Calculated properties

Calculations on BaCu2Se2 in P-3m1 (at the lattice parameters of SrCu2Se2) with DFT-r2SCAN (remark: without LO-TO splitting) yield a top zone-centre optical mode of 211 1/cm.